Calculated properties

Task: estimate the HSE06-D3(BJ)//r2SCAN+rVV10 with a CCSD(T) cluster correction result for the etch step (*O)2SiF2 + Cl2(g) → (*O)SiClF2 + *OCl (Cl2 breaking the Si-O back bond; once the site has reacted with 1 HF) on α-cristobalite SiO2(101) surface with a coverage of 4.9 F/nm² (1.63 nm² cell) (remark: r2SCAN+rVV10 missed its lab check on barriers; a higher saddle may lie on the way; a lower path may exist).
Answer: activation barrier (from the adsorbed state) 3.34 eV, transition-state energy (relative to the separated reactants) 3.07 eV, reverse barrier 1.89 eV and overall barrier (largest rise from any state to a later one) 3.34 eV

Q: What does rev-vdW-DF2//r2SCAN+rVV10 give for the reaction ZnEt* → Zn* + Et* (further dissociation; following ZnEt2 → ZnEt* + Et*; the grafted Zn is bonded to one Ge of the surface) on bare Ge(100), with buckled dimers (p(2×2)) (1.28 nm² cell) (remark: not checked against measurements)?
A: The activation barrier is 0.50 eV and the reverse barrier is 0.93 eV.

Task: estimate the r2SCAN+rVV10 result for the reaction Si2H6(g) → SiH3* + SiH3* (dissociative adsorption; SiH3 goes to the Ga atom and SiH3 to the As atom) at the two atoms of one dimer (bare Ga and bare As) on (001)-oriented GaAs with a clean c(4×4)α surface (the dimer is the middle one of its block, 1.28 nm² cell) (remark: this method missed its lab check on barriers).
Answer: activation barrier (from the adsorbed state) 1.20 eV, transition-state energy (relative to the separated reactants) 0.66 eV, reverse barrier 1.56 eV and overall barrier (largest rise from any state to a later one) 1.20 eV

Q: What does rev-vdW-DF2//r2SCAN+rVV10 give for the reaction O-AlH2(NMe3)* + H2O → O-AlH(OH)(NMe3)* + H2 (co-reactant's ligand exchange; following O-H* + AlH3(NMe3) → O-AlH2(NMe3)* + H2; the grafted Al is bonded to one O and one OH of the surface) on hydroxylated α-Al2O3(0001), with 15.3 bridging OH per nm² (1.37 nm² cell) (remark: r2SCAN+rVV10 missed its lab check on barriers)?
A: The activation barrier (from the adsorbed state) is 0.42 eV, the transition-state energy (relative to the separated reactants) is -0.23 eV and the reverse barrier (from the adsorbed products) is 1.08 eV.

Task: estimate the HSE06-D3(BJ)//r2SCAN+rVV10 result for the reaction O-H* + Ta(NMe2)5 → O-Ta(NMe2)4* + HNMe2 (first ligand exchange) on m-HfO2(-111) carrying 2.3 terminal OH/nm², 2.3 bridging OH/nm² and 2.3 H2O/nm² (1.31 nm² cell) (remark: r2SCAN+rVV10 missed its lab check on barriers).
Answer: activation barrier (from the adsorbed state) 0.22 eV, transition-state energy (relative to the separated reactants) -0.92 eV and reverse barrier (from the adsorbed products) 0.51 eV

Task: estimate the RPBE//r2SCAN+rVV10 result for the reaction C2H5* + H* → C2H6(g) (recombinative desorption) at two bonded surface atoms (Al-C2H5 and N-H) on otherwise clean AlN(11-20) (1.07 nm² cell) (remark: r2SCAN+rVV10 missed its lab check on barriers).
Answer: activation barrier 1.45 eV

Task: estimate the HSE06-D3(BJ)//r2SCAN+rVV10 with a CCSD(T) cluster correction result for the etch step (*N)2(*NH)SiCl + HF(g) → (*N)2SiClF···*NH2 (HF adding across the Si-N back bond (to *NH)) on β-Si3N4(0001) with 6.0 × 10¹⁴ NH2/cm² and 6.0 × 10¹⁴ NH/cm² (1.50 nm² cell) (remark: r2SCAN+rVV10 missed its lab check on barriers; a higher saddle may lie on the way).
Answer: activation barrier (from the adsorbed state) 1.83 eV

Q: What does ωB97M-V//r2SCAN+rVV10 give for the ligand transfer F* + AlCl(CH3)2 → CH3* + AlFCl(CH3), which hands CH3 to a top In atom (originally bonded to 6 F; already with 2 CH3 in place of as many F) on (01-12) facet of InF3 (1.17 nm² cell) (remark: r2SCAN+rVV10 missed its lab check on barriers; a higher saddle may lie on the way; a lower path may exist; other bonds change too; the barrier may be largely the molecule's release from another site)?
A: The activation barrier (from the adsorbed state) is 1.94 eV, the transition-state energy (relative to the separated reactants) is -0.64 eV, the reverse barrier (from the adsorbed products) is 2.25 eV and the overall barrier (largest rise from any state to a later one, desorption included) is 2.94 eV.

Task: estimate the RPBE//r2SCAN+rVV10 result for the etch step (*Si)2(*SiCl)SiCl + H2O(g) → (*Si)2SiCl(OH) + *SiHCl (H2O breaking the Si-Si dimer bond) on Si(100)-(2×1), with one Cl on each dimer atom (1.18 nm² cell) (remark: r2SCAN+rVV10 missed its lab check on barriers).
Answer: activation barrier (from the adsorbed state) 1.67 eV

Q: What does r2SCAN+rVV10 give for the reaction GaCl3(g) + H* → GaCl2* + HCl(g) (exchange with a surface group; the two bonds swap partners) at a surface Sn atom next to Ge on H/Ge(001)-(2×1) (2.56 nm² cell) (remark: not checked against measurements)?
A: The activation barrier (from the adsorbed state) is 1.08 eV, the transition-state energy (relative to the separated reactants) is 0.15 eV and the reverse barrier (from the adsorbed products) is 0.56 eV.

Task: estimate the r2SCAN+rVV10 result for the ligand transfer F* + SiCl3(CH3) → Cl* + SiFCl2(CH3), which hands Cl to a top Zr atom (originally bonded to 6 F) on β-ZrF4(-111) (1.80 nm² cell) (remark: this method missed its lab check on barriers).
Answer: activation barrier (from the adsorbed state) 0.97 eV, transition-state energy (relative to the separated reactants) 0.35 eV, reverse barrier (from the adsorbed products) 1.25 eV and overall barrier (largest rise from any state to a later one, desorption included) 0.97 eV

Task: estimate the r2SCAN on r2SCAN+rVV10 geometries result for the reaction Nb-O + CH3OH → Nb-OCH3 + H-O of one molecule with one Nb-O bond in vitreous Nb2O5 (at one 3.39 Å bond picked for a low transition state, with the attacked Nb bonded to 5 O, and the leaving O to 2 Nb at angles of 113° and 134° to the bond) (remark: barely checked against measurements; a learned potential made the glass; other bonds change too; probably about 0.2 eV too low, to judge by coupled cluster on molecules; the search is unsure in glasses with a metal; the attacked bond doesn't fully break).
Answer: activation barrier (from the molecule's lowest state beside the bond) 0.28 eV

Q: What does RPBE//r2SCAN+rVV10 give for the reaction F* + H* → HF(g) (recombinative desorption) at an adatom and the nearest rest atom (Si-F and Ge-H) on otherwise clean Si(111)-2×2 with adatoms (1.54 nm² cell) (remark: r2SCAN+rVV10 missed its lab check on barriers)?
A: The activation barrier is 2.33 eV and the reverse barrier (from the adsorbed products) is 0.50 eV.

Q: What does ωB97M-V//r2SCAN+rVV10 give for the reaction H* + H* → H2(g) (recombinative desorption) at the two atoms of one dimer (C-H and C-H) on H-covered diamond(001)-2×1 (1.01 nm² cell) (remark: r2SCAN+rVV10 missed its lab check on barriers; a spin crossing wasn't calculated; its electronic state is in doubt; the saddle may be that of another motion)?
A: The activation barrier (largest rise from a minimum to a saddle) is 5.04 eV and the reverse barrier (largest rise from a minimum to a saddle) is 1.18 eV.

Task: estimate the PBE0-D3(BJ) on r2SCAN+rVV10 geometries result for the reaction Ga-O + NH3 → Ga-NH2 + H-O of one molecule with one Ga-O bond in amorphous Ga2O3 (at one 2.01 Å bond picked as typical, with the attacked Ga bonded to 6 O, and the leaving O to 3 Ga at angles of 112° and 136° to the bond) (remark: barely checked against measurements; a learned potential made the glass; other bonds change too; probably about 0.2 eV too low, to judge by coupled cluster on molecules; the search is unsure in glasses with a metal; a higher saddle may lie on the way).
Answer: activation barrier (from the molecule's lowest state beside the bond) 1.02 eV

Q: What does ωB97M-V//r2SCAN+rVV10 give for the reaction O-H* + Ta(NtBu)(NEt2)3 → O-Ta(NtBu)(NEt2)2* + HNEt2 (first ligand exchange) on hydroxylated monoclinic ZrO2(-111), with 4.5 bridging OH per nm² (1.33 nm² cell) (remark: r2SCAN+rVV10 missed its lab check on barriers; a barrierless path may exist)?
A: The activation barrier (from the adsorbed state) is 0.04 eV, the transition-state energy (relative to the separated reactants) is -1.68 eV, the reverse barrier (from the adsorbed products) is 1.14 eV and the overall barrier (largest rise from any state to a later one, desorption included) is 0.48 eV.

Task: estimate the r2SCAN+rVV10 result for the reaction B-N + CH3OH → B-OCH3 + H-N of one molecule with one B-N bond in amorphous SiBCN with 8 at.% H (Si28B24N54C8H10 model) (at one 1.44 Å bond picked as typical, with the attacked B bonded to 2 N and 1 C, and the leaving N to 2 B and 1 Si at angles of 117° and 121° to the bond) (remark: barely checked against measurements; the glass is a bond-switching model; other bonds change too; this glass's gap and easiest reactions may be those of defects; probably about 0.2 eV too low, to judge by coupled cluster on molecules; the attacked bond doesn't fully break).
Answer: activation barrier (from the molecule's lowest state beside the bond) 1.83 eV

Q: What does RPBE//r2SCAN+rVV10 give for the reaction SiCl3CH3(g) → SiCl2CH3* + Cl* (dissociative adsorption; SiCl2CH3 goes to the C atom and Cl to the Si atom) at two bonded surface atoms (bare Si and bare C) on (11-20)-oriented 4H-SiC with an otherwise H-saturated surface (1.07 nm² cell) (remark: r2SCAN+rVV10 missed its lab check on barriers)?
A: The activation barrier (from the adsorbed state) is 0.85 eV, the transition-state energy (relative to the separated reactants) is 1.07 eV, the reverse barrier is 0.94 eV and the overall barrier (largest rise from any state to a later one) is 1.07 eV.

Q: What does r2SCAN+rVV10 give for the reaction OH* + H* → H2O(g) (recombinative desorption) at an adatom and the nearest rest atom (N-H and In-OH) on InN(0001)-(2×2) with N_ad atoms on an otherwise H-covered surface (1.30 nm² cell) (remark: this method missed its lab check on barriers; a structure isn't fully relaxed; no saddle was found)?
A: The activation barrier is 3.26 eV.

Q: What does rev-vdW-DF2//r2SCAN+rVV10 give for the etch step *TaOCl2 + *Cl → TaOCl3(g) (the Ta is an adatom, and takes Cl from the terrace) on Ta(110) with a terrace Cl coverage of 4.9 nm⁻² (1.23 nm² cell) (remark: not checked against measurements; a higher saddle may lie on the way)?
A: The activation barrier is 0.54 eV, the reverse barrier (from the adsorbed products) is 0.23 eV and the overall barrier (largest rise from any state to a later one, desorption included) is 3.94 eV.